Relaxed structures from a DFT study of the Zn vacancy at the Se core of the 30° Shockley partial in ZnSe (F-43m)

They can include metastable forms and reference structures, such as a clean host or a free molecule. Learned potentials proposed many of the starting structures, and made any amorphous part.

The defect in the dipole's cell (Se288Zn287, charge +2), relaxed in r2SCAN:
575
Lattice="21.4935 -19.6491 0.9503 20.2659 19.6491 -1.1305 0 0 16.0278" pbc="T T T"
Zn 13.338 10.191 -0.453
Zn 27.229 10.245 -0.503
Se 22.647 6.13 -0.354
Zn 17.978 6.911 -0.356
Zn 24.941 6.97 -0.409
Se 17.982 9.371 -0.382
Se 24.929 9.411 -0.418
Zn 20.295 10.203 -0.372
Se 13.369 12.664 -0.441
Se 27.228 12.68 -0.446
Zn 15.7 13.464 -0.363
Zn 22.633 13.497 -0.366
Zn 22.701 3.684 -0.28
Se 20.321 12.659 -0.343
Se 22.682 15.95 -0.284
Zn 18.094 16.76 -0.259
Zn 27.483 0.468 -0.106
Se 16.167 -3.71 0.126
Zn 25.428 -2.873 0.105
Zn 13.692 0.405 0.077
Se 30.212 -3.615 0.223
Se 13.934 -7.006 0.344
Zn 30.194 -6.117 0.31
Zn 9.273 -6.181 0.581
Zn 11.549 -3.021 0.557
Zn 32.567 -2.912 0.574
Se 9.249 -3.746 0.699
Se 37.252 -3.72 0.666
Zn 4.725 -2.845 0.795
Se 39.71 -0.427 0.821
Se 4.835 -0.391 0.931
Se 32.777 -0.417 0.867
Zn 9.22 0.422 0.909
Zn 37.427 0.411 0.867
Zn 2.556 0.446 0.981
Se 37.588 2.859 1.065
Se 11.497 -0.584 1.247
Zn 5.093 3.718 1.157
Zn 33.083 3.782 1.21
Se 9.747 2.835 1.262
Se 33.067 6.197 1.282
Zn 7.49 6.968 1.327
Zn 30.743 0.666 1.403
Se 30.75 3.032 1.455
Zn 12.119 3.564 1.522
Se 12.149 6.052 1.498
Zn 28.403 7.019 1.469
Se 28.4 9.446 1.488
Se 26.12 6.16 1.59
Zn 14.47 6.887 1.589
Zn 21.481 6.95 1.65
Se 14.493 9.359 1.558
Se 21.464 9.399 1.63
Zn 16.814 10.182 1.617
Zn 23.77 10.23 1.593
Se 16.848 12.646 1.642
Se 23.779 12.677 1.63
Zn 26.084 13.51 1.569
Se 16.941 2.846 1.687
Se 23.883 2.862 1.731
Zn 19.244 3.679 1.725
Zn 26.149 3.725 1.658
Se 19.175 6.125 1.654
Zn 19.168 13.475 1.664
Se 19.225 15.934 1.742
Zn 21.543 16.783 1.727
Se 15.007 -0.483 1.941
Se 21.766 -0.413 1.89
Se 28.7 -0.402 1.924
Zn 17.255 0.418 1.885
Zn 24.05 0.419 1.892
Se 24.244 -16.753 2.104
Zn 19.643 -15.945 2.135
Se 19.636 -3.684 2.074
Se 26.638 -3.66 2.133
Zn 21.936 -2.862 2.064
Se 19.704 -13.494 2.212
Se 26.648 -13.473 2.2
Zn 22.025 -12.665 2.179
Se 22.044 -10.209 2.205
Zn 24.363 -9.394 2.208
Se 17.398 -6.963 2.229
Se 24.356 -6.931 2.178
Zn 19.702 -6.136 2.172
Zn 26.676 -6.133 2.218
Zn 15.068 -2.936 2.162
Zn 28.964 -2.887 2.181
Zn 15.128 -12.669 2.301
Se 15.114 -10.237 2.339
Se 29.013 -10.21 2.283
Zn 17.424 -9.41 2.253
Se 31.362 -6.937 2.335
Zn 31.343 -9.423 2.377
Zn 12.789 -6.317 2.39
Se 12.833 -3.895 2.393
Zn 10.453 -9.423 2.505
Zn 33.702 -6.175 2.508
Se 10.448 -6.991 2.561
Se 33.75 -3.695 2.581
Zn 8.137 -2.878 2.721
Zn 36.106 -2.904 2.675
Se 5.835 -3.695 2.792
Zn 40.868 0.421 2.837
Se 8.145 -0.425 2.929
Se 36.252 -0.437 2.861
Zn 34.003 0.457 2.893
Se 1.398 -0.406 2.975
Zn 5.896 0.462 2.977
Zn 36.482 3.707 3.084
Se 6.226 2.898 3.18
Se 34.155 2.883 3.193
Zn 8.598 3.662 3.249
Se 8.645 6.127 3.339
Zn 31.907 7.002 3.304
Se 11.008 9.381 3.444
Zn 29.549 3.821 3.476
Se 29.583 6.23 3.459
Zn 10.987 6.899 3.48
Zn 27.241 10.259 3.505
Se 13.432 2.796 3.562
Se 15.679 6.106 3.603
Zn 24.953 6.981 3.599
Se 17.987 9.385 3.625
Se 24.94 9.423 3.589
Zn 13.334 10.184 3.553
Zn 20.301 10.21 3.635
Se 13.367 12.658 3.566
Se 27.249 12.698 3.552
Zn 15.698 13.462 3.646
Zn 22.633 13.498 3.642
Se 11.624 -0.611 3.705
Se 20.435 2.863 3.742
Se 27.323 2.895 3.668
Zn 15.745 3.654 3.671
Zn 22.722 3.698 3.73
Se 22.66 6.142 3.655
Zn 17.995 6.929 3.65
Se 20.321 12.665 3.665
Se 22.675 15.952 3.722
Zn 18.094 16.76 3.758
Se 18.374 -0.422 3.912
Se 25.23 -0.412 3.922
Zn 13.877 0.403 3.903
Zn 20.648 0.42 3.904
Zn 27.479 0.469 3.903
Se 20.769 -16.774 4.134
Zn 23.091 -15.93 4.107
Se 23.115 -3.67 4.088
Zn 18.502 -2.87 4.086
Zn 25.426 -2.869 4.115
Se 23.167 -13.476 4.184
Zn 18.567 -12.67 4.226
Zn 25.492 -12.655 4.198
Se 25.525 -10.193 4.219
Zn 20.885 -9.397 4.212
Se 20.864 -6.941 4.185
Se 27.865 -6.915 4.238
Zn 16.25 -6.171 4.248
Zn 23.176 -6.13 4.175
Se 16.222 -3.724 4.168
Se 30.21 -3.612 4.23
Se 16.25 -13.501 4.298
Se 18.571 -10.22 4.257
Zn 27.852 -9.39 4.275
Zn 30.193 -6.113 4.318
Zn 11.642 -3.055 4.342
Zn 13.964 -9.469 4.37
Se 13.965 -7.042 4.385
Se 11.631 -10.222 4.486
Zn 9.298 -6.157 4.582
Zn 32.567 -2.911 4.581
Se 9.312 -3.712 4.673
Se 37.252 -3.721 4.677
Zn 4.715 -2.851 4.811
Se 39.717 -0.426 4.839
Se 32.776 -0.416 4.875
Zn 9.376 0.409 4.882
Zn 37.432 0.411 4.88
Se 4.797 -0.395 4.978
Zn 2.522 0.449 4.999
Se 37.589 2.86 5.078
Se 9.825 2.799 5.244
Zn 5.072 3.729 5.174
Zn 33.082 3.786 5.219
Se 33.066 6.202 5.292
Zn 7.491 6.96 5.332
Zn 30.742 0.667 5.412
Se 30.751 3.033 5.464
Zn 12.206 3.562 5.53
Se 12.164 6.05 5.497
Zn 28.407 7.029 5.476
Se 28.407 9.457 5.496
Se 26.124 6.167 5.601
Zn 14.482 6.895 5.594
Se 14.498 9.366 5.565
Se 21.472 9.407 5.636
Zn 16.819 10.188 5.626
Zn 23.778 10.239 5.598
Se 23.793 12.688 5.633
Zn 26.101 13.519 5.569
Se 16.954 2.856 5.696
Se 23.888 2.868 5.746
Zn 19.255 3.683 5.732
Zn 26.153 3.731 5.669
Se 19.183 6.132 5.659
Zn 21.488 6.957 5.656
Se 16.854 12.652 5.651
Zn 19.175 13.479 5.675
Zn 21.562 16.78 5.747
Se 19.239 15.938 5.755
Se 14.95 -0.447 5.917
Se 21.782 -0.41 5.939
Se 28.698 -0.4 5.933
Zn 17.211 0.418 5.89
Zn 24.063 0.425 5.918
Se 24.232 -16.751 6.111
Zn 19.643 -15.943 6.149
Se 19.641 -3.679 6.113
Se 26.636 -3.657 6.143
Zn 15.043 -2.897 6.146
Zn 21.942 -2.861 6.086
Se 19.703 -13.493 6.225
Se 26.644 -13.468 6.205
Zn 22.022 -12.663 6.195
Se 22.042 -10.207 6.217
Zn 24.361 -9.391 6.221
Se 24.354 -6.928 6.189
Zn 19.703 -6.132 6.192
Zn 26.674 -6.13 6.229
Zn 28.962 -2.885 6.189
Zn 15.128 -12.666 6.32
Se 29.014 -10.218 6.285
Zn 17.423 -9.403 6.272
Se 17.398 -6.957 6.262
Se 31.362 -6.94 6.339
Se 12.792 -3.798 6.334
Se 15.115 -10.234 6.375
Zn 31.342 -9.426 6.381
Zn 12.79 -6.223 6.376
Zn 10.463 -9.416 6.503
Se 10.468 -6.985 6.55
Zn 33.701 -6.177 6.514
Se 33.749 -3.697 6.587
Zn 36.104 -2.905 6.683
Zn 8.174 -2.845 6.705
Se 5.869 -3.682 6.785
Se 8.245 -0.403 6.906
Se 36.251 -0.437 6.869
Zn 40.876 0.42 6.859
Zn 6.001 0.482 6.937
Zn 34.004 0.459 6.9
Se 1.412 -0.408 7.01
Zn 36.482 3.71 7.096
Se 6.258 2.912 7.167
Se 34.155 2.886 7.202
Zn 8.642 3.645 7.251
Se 8.662 6.116 7.329
Zn 31.909 7.017 7.312
Se 11.011 9.386 7.446
Se 11.58 -0.586 7.493
Zn 29.55 3.827 7.483
Se 29.586 6.237 7.466
Zn 10.997 6.905 7.479
Zn 27.239 10.264 7.513
Se 13.44 2.815 7.574
Se 15.685 6.116 7.609
Zn 24.95 6.982 7.608
Se 17.996 9.392 7.632
Se 24.94 9.426 7.596
Zn 13.337 10.187 7.56
Zn 20.31 10.218 7.643
Se 13.369 12.661 7.572
Se 27.253 12.703 7.557
Se 27.325 2.897 7.678
Zn 15.742 3.662 7.673
Zn 22.711 3.695 7.741
Se 22.657 6.141 7.664
Zn 18 6.936 7.655
Se 20.339 12.674 7.672
Zn 15.7 13.463 7.654
Zn 22.653 13.506 7.652
Se 22.722 15.963 7.735
Se 20.421 2.861 7.757
Zn 18.096 16.759 7.765
Se 18.302 -0.411 7.946
Se 25.235 -0.412 7.942
Zn 13.715 0.376 7.876
Zn 20.593 0.416 7.925
Zn 27.484 0.472 7.916
Se 20.777 -16.776 8.145
Zn 23.1 -15.934 8.125
Se 23.118 -3.671 8.106
Zn 18.459 -2.859 8.104
Zn 25.428 -2.868 8.128
Se 23.173 -13.481 8.195
Zn 18.566 -12.667 8.238
Zn 25.498 -12.66 8.213
Se 25.529 -10.198 8.227
Zn 20.885 -9.396 8.224
Se 20.864 -6.941 8.201
Se 27.867 -6.923 8.243
Zn 23.177 -6.13 8.188
Se 16.165 -3.687 8.187
Se 30.211 -3.615 8.236
Se 16.25 -13.497 8.314
Se 18.571 -10.217 8.273
Zn 27.858 -9.4 8.283
Zn 16.225 -6.135 8.262
Zn 30.194 -6.117 8.324
Zn 11.611 -2.855 8.309
Zn 13.947 -9.409 8.381
Se 13.927 -6.972 8.399
Se 11.628 -10.205 8.496
Zn 9.308 -6.176 8.568
Se 9.343 -3.747 8.624
Zn 32.566 -2.912 8.587
Se 37.253 -3.72 8.684
Zn 4.779 -2.875 8.838
Se 39.717 -0.428 8.85
Zn 9.818 0.378 8.774
Se 32.776 -0.416 8.88
Zn 37.431 0.41 8.887
Se 4.915 -0.394 8.975
Zn 2.587 0.436 9.009
Se 37.593 2.857 9.084
Se 9.835 2.819 9.246
Zn 5.116 3.72 9.184
Zn 33.083 3.794 9.225
Se 33.065 6.211 9.299
Zn 7.516 6.937 9.341
Zn 30.745 0.673 9.418
Se 30.753 3.038 9.47
Zn 12.173 3.611 9.507
Se 12.166 6.087 9.504
Zn 28.404 7.028 9.482
Se 28.404 9.456 9.502
Se 26.121 6.163 9.608
Zn 14.488 6.905 9.601
Se 14.503 9.374 9.572
Se 21.479 9.411 9.643
Zn 16.824 10.191 9.633
Zn 23.786 10.257 9.606
Se 23.826 12.712 9.64
Zn 26.141 13.573 9.578
Se 16.916 2.853 9.711
Zn 19.225 3.674 9.744
Zn 26.146 3.727 9.676
Se 19.175 6.126 9.667
Zn 21.481 6.958 9.664
Se 16.859 12.655 9.657
Zn 19.181 13.48 9.681
Zn 21.571 16.781 9.748
Se 23.878 2.863 9.755
Se 19.247 15.939 9.757
Se 14.788 -0.433 9.946
Se 21.751 -0.412 9.949
Se 28.706 -0.4 9.941
Zn 17.086 0.412 9.921
Zn 24.039 0.42 9.926
Se 24.269 -16.76 10.118
Se 19.618 -3.676 10.119
Se 26.642 -3.661 10.149
Zn 21.923 -2.863 10.094
Zn 19.646 -15.946 10.158
Se 19.707 -13.497 10.23
Se 26.661 -13.478 10.213
Zn 22.026 -12.667 10.203
Se 22.047 -10.212 10.223
Zn 24.365 -9.396 10.228
Se 24.36 -6.934 10.195
Zn 19.691 -6.128 10.2
Zn 26.678 -6.133 10.234
Zn 14.968 -2.876 10.176
Zn 28.967 -2.887 10.196
Zn 15.121 -12.64 10.326
Se 29.02 -10.234 10.29
Zn 17.415 -9.388 10.279
Se 17.38 -6.94 10.269
Se 31.363 -6.943 10.345
Se 15.101 -10.203 10.379
Zn 31.344 -9.43 10.388
Zn 12.743 -6.134 10.392
Se 12.682 -3.694 10.363
Zn 10.458 -9.402 10.514
Zn 33.701 -6.177 10.521
Se 10.444 -6.971 10.571
Se 33.748 -3.697 10.593
Zn 8.413 -2.868 10.717
Zn 36.103 -2.905 10.689
Se 6.006 -3.612 10.795
Se 36.247 -0.438 10.873
Zn 40.895 0.419 10.857
Zn 34.001 0.46 10.905
Se 9.139 -0.475 10.969
Se 1.437 -0.407 11.006
Zn 5.674 0.609 11.036
Zn 36.481 3.709 11.097
Se 6.321 2.9 11.18
Se 34.155 2.887 11.206
Se 8.668 6.091 11.341
Zn 31.908 7.022 11.319
Zn 8.785 3.592 11.367
Zn 29.549 3.828 11.489
Se 29.585 6.238 11.472
Zn 10.989 6.908 11.499
Se 11.011 9.39 11.456
Zn 27.224 10.244 11.517
Se 13.339 2.819 11.58
Se 15.665 6.091 11.617
Zn 24.937 6.97 11.614
Se 17.989 9.377 11.638
Se 24.926 9.412 11.604
Zn 13.337 10.188 11.568
Zn 20.303 10.208 11.648
Se 13.369 12.662 11.579
Se 27.223 12.678 11.572
Se 27.325 2.895 11.682
Zn 15.67 3.626 11.681
Zn 22.692 3.682 11.748
Se 22.643 6.129 11.671
Zn 17.981 6.916 11.662
Se 20.337 12.666 11.677
Zn 15.701 13.464 11.659
Zn 22.651 13.501 11.651
Se 22.725 15.956 11.728
Zn 13.381 0.373 11.773
Se 20.397 2.849 11.764
Zn 18.097 16.759 11.766
Se 18.231 -0.418 11.95
Se 25.236 -0.417 11.938
Zn 20.539 0.404 11.928
Zn 27.483 0.47 11.918
Se 20.788 -16.778 12.148
Zn 23.114 -15.942 12.129
Se 23.12 -3.678 12.102
Zn 18.425 -2.864 12.106
Zn 25.429 -2.873 12.13
Se 23.18 -13.487 12.198
Zn 18.567 -12.669 12.239
Zn 25.506 -12.667 12.22
Se 25.534 -10.204 12.232
Zn 20.887 -9.4 12.226
Se 20.867 -6.946 12.197
Se 27.87 -6.924 12.248
Zn 23.179 -6.135 12.189
Se 16.121 -3.674 12.198
Se 30.213 -3.616 12.243
Se 16.251 -13.498 12.307
Se 18.573 -10.221 12.267
Zn 27.861 -9.401 12.281
Zn 16.203 -6.125 12.271
Zn 30.196 -6.118 12.33
Zn 13.932 -9.373 12.386
Se 13.892 -6.927 12.407
Zn 11.515 -2.957 12.414
Se 11.133 -0.555 12.36
Se 11.624 -10.199 12.504
Zn 9.273 -6.207 12.603
Zn 32.567 -2.912 12.594
Se 37.254 -3.72 12.688
Se 9.259 -3.796 12.77
Zn 4.787 -2.876 12.804
Se 39.716 -0.428 12.841
Se 32.775 -0.417 12.886
Zn 37.43 0.41 12.887
Se 4.901 -0.416 13.036
Zn 2.591 0.429 13.033
Se 37.593 2.858 13.085
Zn 5.126 3.695 13.206
Zn 33.082 3.789 13.23
Se 33.064 6.206 13.302
Zn 7.514 6.951 13.329
Zn 30.743 0.67 13.422
Se 9.816 2.733 13.353
Se 30.751 3.035 13.475
Zn 12.035 3.617 13.518
Se 12.173 6.094 13.521
Zn 28.401 7.024 13.489
Se 28.401 9.451 13.508
Se 26.118 6.16 13.612
Zn 14.488 6.905 13.609
Se 14.504 9.374 13.58
Zn 16.823 10.189 13.638
Zn 23.766 10.231 13.615
Zn 26.096 13.523 13.593
Se 16.872 2.828 13.715
Zn 19.192 3.648 13.75
Zn 26.145 3.724 13.68
Se 19.155 6.103 13.675
Zn 21.463 6.938 13.671
Se 21.46 9.39 13.651
Se 16.857 12.652 13.662
Se 23.788 12.68 13.652
Zn 19.178 13.478 13.683
Zn 21.567 16.775 13.742
Se 23.879 2.86 13.755
Se 19.241 15.936 13.758
Se 14.581 -0.429 13.943
Se 21.762 -0.421 13.922
Se 28.703 -0.403 13.945
Zn 16.948 0.38 13.897
Zn 24.045 0.417 13.919
Se 24.272 -16.766 14.122
Se 19.624 -3.686 14.101
Zn 21.927 -2.871 14.088
Zn 19.648 -15.947 14.158
Se 19.708 -13.497 14.232
Se 26.666 -13.491 14.215
Zn 22.028 -12.669 14.203
Se 22.048 -10.213 14.226
Zn 24.367 -9.397 14.231
Se 24.36 -6.935 14.199
Zn 19.696 -6.137 14.194
Zn 26.68 -6.136 14.239
Se 26.642 -3.663 14.153
Zn 14.941 -2.856 14.195
Zn 28.967 -2.888 14.202
Zn 15.123 -12.655 14.319
Se 29.018 -10.222 14.293
Zn 17.42 -9.403 14.274
Se 17.389 -6.957 14.25
Se 15.108 -10.221 14.354
Zn 31.344 -9.425 14.396
Se 31.363 -6.939 14.354
Zn 12.726 -6.129 14.434
Zn 10.458 -9.416 14.531
Zn 33.702 -6.176 14.528
Se 12.653 -3.67 14.47
Se 10.44 -6.986 14.595
Se 33.749 -3.696 14.6
Zn 36.104 -2.904 14.694
Se 5.877 -3.682 14.82
Zn 8.162 -2.736 14.788
Se 8.411 -0.348 14.816
Se 36.249 -0.437 14.877
Zn 40.874 0.421 14.855
Zn 34.001 0.457 14.91
Se 1.405 -0.413 15
Zn 6.169 0.432 15.056
Zn 36.481 3.707 15.1
Se 6.277 2.901 15.208
Se 34.154 2.884 15.21
Zn 8.658 3.706 15.211
Zn 31.907 7.005 15.327
Se 8.652 6.166 15.362
Zn 29.548 3.821 15.496
Se 29.582 6.231 15.478
Zn 10.99 6.917 15.499
Se 11.013 9.398 15.468
Se 13.348 2.775 15.603
Se 15.661 6.083 15.63
Se 27.324 2.893 15.687
Zn 15.672 3.621 15.704
Se 20.408 2.85 15.758
Se 18.273 -0.425 15.868
Se 25.235 -0.417 15.938
Zn 20.571 0.405 15.892
Zn 23.109 -15.939 16.128
Se 23.119 -3.677 16.103
Zn 18.456 -2.868 16.093
Se 20.781 -16.776 16.152
Se 23.178 -13.484 16.201
Zn 18.567 -12.672 16.242
Zn 25.507 -12.667 16.215
Se 25.532 -10.203 16.237
Zn 20.887 -9.401 16.229
Se 20.867 -6.947 16.199
Zn 23.179 -6.135 16.193
Se 16.25 -13.501 16.309
Se 18.573 -10.224 16.27
Zn 27.859 -9.401 16.289
Se 27.868 -6.923 16.256
Zn 16.229 -6.159 16.258
Zn 13.95 -9.44 16.371
Se 11.627 -10.218 16.514
